- Ba in a 10 nm thick Ga₁₈In₁₈N₃₆ layer: VASP (PBE) defect level (VBM = 0) 0.7397 eV, log10 of the Shockley–Read–Hall lifetime -3.80 s, decimal logarithm of the internal quantum efficiency at 10 amperes per square centimetre 1.90 %
- tetragonal KNaGdNbO₅ (space group No. 129): r2SCAN density 4.95 g/cm^3, cohesive energy per atom 5.86 eV/atom
- CoPS (space group P213): r2SCAN E_form -0.59 eV/atom
- Si: silicon with 1 B and 2 P added, and 2 Si removed, in charge state +1, structure 191b1f: r2SCAN energy change from the start -1.73 eV
- trigonal IrCu₈ (space group No. 162): r2SCAN V/N 11.9 Å^3/atom
- 3C-SiC:OV⁰ (back atom: C) at ε = (−1, −1, 0)%: VASP (PBE, k-mesh) zero-phonon line (ZPL) 1.079 eV, total Huang–Rhys factor S 1.95, τ_rad 70.3 ns
- Si at +0.35% strain with dopant density N_B = 1 × 10¹⁶ cm⁻³: VASP (PBEsol) binding energy 35.6 meV, square root of the mean-square radius 2.98 nm, freeze-out temperature Tf 95.8 K
- Rh(substrate)/Co₂/Re₁/Ag₁ strained by +2.2%: PBEsol elastic energy of the magnetic layer and cap 1.53 J/m^2
- ruthenium (0001) with an overlayer of platinum (strain +2%, temperature 250 °C, pressure 10000 Pa): our DFT code (PBE) minimum exchange energy with the second layer 0.78 eV, activation energy of the reaction between O and H atoms 0.68 eV, barrier height for OH + H 0.30 eV, log10 of the time to clean the surface in seconds -5.78
- rhombohedral LiPaO₃ (space group No. 166), (011̄5) surface: r2SCAN+rVV10 surface energy per unit area 0.98 J/m^2
- tetragonal CsPt₂P₂ (space group No. 139): PBE density 7.70 g/cm^3, formation energy ΔEcp relative to the most competing phases 21 meV atom⁻¹, cohesive energy per atom 4.26 eV/atom, DOS at the Fermi level 0.43 per eV per atom
- triclinic RhSbF₈ (space group No. 2): r2SCAN+rVV10 formation energy ΔEcp relative to the most competing phases 17 meV atom⁻¹
- cubic Cu₄TiSe₄ (space group No. 215): r2SCAN E_form -0.58 eV/atom
- tetragonal TlInSe2 (space group I4/mcm): HSE06 calculated band-gap energy 1.10 eV; vs experiment: band gap 1.22 eV (single crystal, 300 K, indirect)
- orthorhombic TlPbPO₄ (space group No. 62): r2SCAN m*_DOS,e 2.45 m0, electron effective mass in the lightest direction 0.77 m0, heaviest principal electron mass 1.76 m0, interband spacing to the next-higher band at the electron band edge 0.05 eV, m*_DOS,h 7.04 m0, effective hole mass mh* along the direction of smallest mass 1.31 m0
- hexagonal Ca₂Pt (space group No. 189): r2SCAN net magnetization 0.00 μ_B/atom